DFT results

According to r²SCAN on HSE06 geometries, W on Hf's site next to interstitial O in HfZrO4 (space group Pc) (polar orthorhombic phase, Hf and Zr in alternate (001) planes, charge +1, spin 1/2, about C1 symmetry, nucleus: O with 1 W at 2.04 Å, 2 Zr at 2.15 to 2.34 Å and 1 Hf at 2.49 Å, 2.57 Å from the atom with the most spin) (remark: this charge is never the stable one; in a test radical the isotropic part was over 25% off the all-electron value) has an isotropic ¹⁷O hyperfine coupling a of -3.82 MHz and an axial ¹⁷O hyperfine coupling b (A∥ = a + 2b) of -3.26 MHz.
At the PBEsol on HSE06 geometries level, the point defect Ir_Hf in baddeleyite-type hafnium oxide (charge +2, spin 3/2, about C1 symmetry, nucleus: O with 1 Ir at 1.99 Å and 3 Hf at 2.21 to 2.40 Å, 1.99 Å from the atom with the most spin) (remark: the ground state is unsure) shows an isotropic ¹⁷O hyperfine coupling a of -2.66 MHz, an axial ¹⁷O hyperfine coupling b (A∥ = a + 2b) of 3.97 MHz, a quadrupole coupling eQVzz/h of ¹⁷O of -4.30 MHz and a net spin on the atom (in its Voronoi cell) of 0.143 electrons.
According to PBEsol on HSE06 geometries, Ir on Ti's site in rutile TiO2 (space group P42/mnm) (charge +3, spin 1, about D2h symmetry, nucleus: O with 1 Ir at 1.88 Å and 2 Ti at 2.09 Å, 1.88 Å from the atom with the most spin, mean of 4 alike) (remark: the ground state is unsure) has an isotropic ¹⁷O hyperfine coupling a of -2.92 MHz, an axial ¹⁷O hyperfine coupling b (A∥ = a + 2b) of 8.02 MHz, a quadrupole coupling eQVzz/h of ¹⁷O of -3.04 MHz and a net spin on the atom (in its Voronoi cell) of 0.203 electrons.
At the PBEsol on HSE06 geometries level, the point defect Ca_Ga in monoclinic gallium oxide (charge +1, spin 1, on the Ga site with 6 O at a mean 2.00 Å, about C1 symmetry, nucleus: O with 3 Ga at 1.84 to 1.98 Å, 2.73 Å from the atom with the most spin) shows an isotropic ¹⁷O hyperfine coupling a of -7.38 MHz, an axial ¹⁷O hyperfine coupling b (A∥ = a + 2b) of -11.4 MHz, a quadrupole coupling eQVzz/h of ¹⁷O of 2.70 MHz and a net spin on the atom (in its Voronoi cell) of 0.146 electrons.
According to r²SCAN on HSE06 geometries, the F_O-Cl_O associate in alpha-alumina (charge -1, spin 1/2, about C1 symmetry, nucleus: O with 4 Al at 1.83 to 2.14 Å, 3.34 Å from the atom with the most spin) (remark: this charge is never the stable one; in a test radical the isotropic part was over 25% off the all-electron value) has an isotropic ¹⁷O hyperfine coupling a of -41.2 MHz and an axial ¹⁷O hyperfine coupling b (A∥ = a + 2b) of -4.02 MHz.
At the PBEsol on HSE06 geometries level, the Ga_Mg-B_Mg associate in magnesium oxide (MgO) (space group Fm-3m, #225) (charge +1, spin 1/2, about Cs symmetry, nucleus: O with 1 B at 1.53 Å and 5 Mg at 2.09 to 2.39 Å, 1.53 Å from the atom with the most spin) (remark: this charge is never the stable one) shows an isotropic ¹⁷O hyperfine coupling a of -72.2 MHz, an axial ¹⁷O hyperfine coupling b (A∥ = a + 2b) of -4.76 MHz, a quadrupole coupling eQVzz/h of ¹⁷O of -4.26 MHz and a net spin on the atom (in its Voronoi cell) of 0.040 electrons.
According to PBEsol on HSE06 geometries, the H_i-La_Zr associate in zircon-type ZrSiO4 (charge +1, spin 1/2, about C1 symmetry, nucleus: O with 1 Si at 1.60 Å, 1 Zr at 2.19 Å and 1 La at 2.40 Å, 2.6 Å from the atom with the most spin) (remark: this charge is never the stable one) has an isotropic ¹⁷O hyperfine coupling a of -1.28 MHz, an axial ¹⁷O hyperfine coupling b (A∥ = a + 2b) of -8.18 MHz, a quadrupole coupling eQVzz/h of ¹⁷O of -3.17 MHz and a net spin on the atom (in its Voronoi cell) of 0.050 electrons.
At the PBEsol on HSE06 geometries level, Ni on Sn's site in rutile SnO2 (space group P42/mnm) (charge -1, spin 3/2, about D2h symmetry, nucleus: O with 1 Ni at 2.01 Å and 2 Sn at 2.05 Å, 2.01 Å from the atom with the most spin, mean of 2 alike) (remark: the ground state is unsure) shows an isotropic ¹⁷O hyperfine coupling a of -26.4 MHz, an axial ¹⁷O hyperfine coupling b (A∥ = a + 2b) of -2.99 MHz, a quadrupole coupling eQVzz/h of ¹⁷O of 5.57 MHz and a net spin on the atom (in its Voronoi cell) of 0.163 electrons.
According to r²SCAN on HSE06 geometries, the point defect Fe_Y in bixbyite yttrium oxide (charge -2, spin 3/2, on the Y site with 6 O at a mean 2.28 Å, about C1 symmetry, nucleus: O with 3 Y at 2.17 to 2.23 Å, 2.84 Å from the atom with the most spin) (remark: in a test radical the isotropic part was over 25% off the all-electron value) has an isotropic ¹⁷O hyperfine coupling a of -3.13 MHz and an axial ¹⁷O hyperfine coupling b (A∥ = a + 2b) of -1.37 MHz.
At the r²SCAN on HSE06 geometries level, the Vac_O-F_O associate in alpha-quartz germanium dioxide (charge 0, spin 1/2, about C1 symmetry, nucleus: O with 2 Ge at 1.73 to 1.79 Å, 1.79 Å from the atom with the most spin) (remark: this charge is never the stable one; in a test radical the isotropic part was over 25% off the all-electron value) shows an isotropic ¹⁷O hyperfine coupling a of -62.3 MHz and an axial ¹⁷O hyperfine coupling b (A∥ = a + 2b) of -8.96 MHz.
At the HSE06 level, the point defect Co_Hf in hafnon (hafnium silicate) (charge +1, spin 3, about C1 symmetry, nucleus: O with 1 Si at 1.72 Å and 1 Hf at 2.41 Å, 2.34 Å from the atom with the most spin) (remark: a lower, rearranged state exists; the ground state is unsure) shows an isotropic ¹⁷O hyperfine coupling a of -14.0 MHz, an axial ¹⁷O hyperfine coupling b (A∥ = a + 2b) of -20.5 MHz, a quadrupole coupling eQVzz/h of ¹⁷O of -13.5 MHz, a field-gradient asymmetry η of 0.46, a net spin on the atom (in its Voronoi cell) of 0.871 electrons and a net s spin on the atom (in its PAW sphere) of 0.016 electrons.
At the DD-PBE0 on HSE06 geometries level, the S_O-As_Si associate in alpha-quartz silica (charge 0, spin 1/2, about C1 symmetry, nucleus: O with 1 Si at 1.62 Å and 1 As at 1.75 Å, 3.03 Å from the atom with the most spin) shows an isotropic ¹⁷O hyperfine coupling a of -14.0 MHz, an axial ¹⁷O hyperfine coupling b (A∥ = a + 2b) of -2.23 MHz, a quadrupole coupling eQVzz/h of ¹⁷O of -7.94 MHz and a net spin on the atom (in its Voronoi cell) of 0.007 electrons.
At the HSE06 level, the Vac_O-Nb_Zr associate in baddeleyite (zirconia) (charge -1, spin 1, on the O site with 4 Zr at a mean 2.21 Å, about C1 symmetry, nucleus: O with 3 Zr at 2.05 to 2.15 Å, 3.58 Å from the atom with the most spin) shows an isotropic ¹⁷O hyperfine coupling a of -2.84 MHz, an axial ¹⁷O hyperfine coupling b (A∥ = a + 2b) of -1.34 MHz, a quadrupole coupling eQVzz/h of ¹⁷O of -0.73 MHz, a field-gradient asymmetry η of 0.82, a net spin on the atom (in its Voronoi cell) of 0.028 electrons and a net s spin on the atom (in its PAW sphere) of 0.001 electrons.
At the HSE06 level, the O_i-Si_La associate in A-type lanthanum oxide (charge +2, spin 1/2, about Cs symmetry, nucleus: O with 1 O at 1.32 Å and 2 La at 2.59 Å, part of the defect and with the most spin) shows an isotropic ¹⁷O hyperfine coupling a of -46.6 MHz, an axial ¹⁷O hyperfine coupling b (A∥ = a + 2b) of -98.4 MHz, a quadrupole coupling eQVzz/h of ¹⁷O of 16.5 MHz, a field-gradient asymmetry η of 0.71, a net spin on the atom (in its Voronoi cell) of 0.556 electrons and a net s spin on the atom (in its PAW sphere) of 0.009 electrons.